{"formula": "substitutional N at the O site in a-InGaZnO with In:Ga:Zn = 1:4:1", "xc": "HSE06", "remark": "a learned potential made the glass; not checked against measurements, and a related check on crystals missed; a single hole may be bound too weakly", "standard deviation over sites of the effective correlation energy U [eV]": 0.61}
{"formula": "substitutional N at the O site in a-InGaZnO with In:Ga:Zn = 5:1:3", "xc": "HSE06 (relaxed in HSE06)", "remark": "a learned potential made the glass; not checked against measurements, and a related check on crystals missed", "standard deviation over sites of the effective correlation energy U [eV]": 0.64}
{"formula": "substitutional N at the O site in a-InGaZnO with In:Ga:Zn = 3:2:1", "xc": "HISS", "remark": "a learned potential made the glass; not checked against measurements, and a related check on crystals missed; a single hole may be bound too weakly", "standard deviation over sites of the effective correlation energy U [eV]": 0.35}
{"formula": "N_O defect in melt-quenched amorphous InGaZnO4 (quench rate: 270 K/ps)", "xc": "HISS", "remark": "a learned potential made the glass; not checked against measurements, and a related check on crystals missed; a single hole may be bound too weakly", "standard deviation over sites of the effective correlation energy U [eV]": 0.58}
{"formula": "one N atom replacing one O atom in amorphous In-Zn oxide (In:Zn atomic ratio 2:1)", "xc": "HISS", "remark": "a learned potential made the glass; not checked against measurements, and a related check on crystals missed; a single hole may be bound too weakly", "standard deviation over sites of the effective correlation energy U [eV]": 0.65}
{"formula": "N on O's site in amorphous In-Ga-Zn oxide (In:Ga:Zn = 4:2:3)", "xc": "HISS", "remark": "a learned potential made the glass; not checked against measurements, and a related check on crystals missed; a single hole may be bound too weakly", "standard deviation over sites of the effective correlation energy U [eV]": 0.64}
{"formula": "substitutional N at the O site in a-InGaZnO with In:Ga:Zn = 2:1:3", "xc": "HISS", "remark": "a learned potential made the glass; not checked against measurements, and a related check on crystals missed; a single hole may be bound too weakly", "standard deviation over sites of the effective correlation energy U [eV]": 0.38}
{"formula": "substitutional nitrogen impurity (N_O) in amorphous Ga2O3", "xc": "DD-PBE0", "remark": "a learned potential made the glass; not checked against measurements, and a related check on crystals missed; a single hole may be bound too weakly", "standard deviation over sites of the effective correlation energy U [eV]": 0.61}
{"formula": "substitutional N at the O site in a-InGaZnO with In:Ga:Zn = 3:1:1", "xc": "HSE06", "remark": "a learned potential made the glass; not checked against measurements, and a related check on crystals missed; a single hole may be bound too weakly", "standard deviation over sites of the effective correlation energy U [eV]": 0.42}